Computed values

Q: What does the study of adsorption in HSE06 (starting from r²SCAN's structures) give for hexagonal YInO₃ (112̄0) (P6₃cm, hexagonal)?
A: The hybrid-DFT (HSE06) adsorption energy for *F is 1.06 eV.

In experiments on NiFe2O4 (inverse spinel, Fd-3m), the saturation moment per atom is 0.329 μB (extrapolated to 0 K).
Task: estimate the HSE result for inverse spinel NiFe₂O₄ (Imma, orthorhombic).
Answer: total magnetic moment per atom 0.29 Bohr magnetons per atom

Task: estimate the r²SCAN result for Ti₆N₅ (C2/m, monoclinic) (remark: the magnetic order is undecided).
Answer: largest local moment 0.09 μ_B, spontaneous magnetization 0.03 T, Fermi-level spin polarization magnitude 0.00 % and energy by which FM order is favored over the best competing order 2 meV per magnetic atom

Task: estimate the RPBE result for TiW3 (Immm) (remark: −1.95 eV on another face).
Answer: E_ads of OH (RPBE) -1.246 eV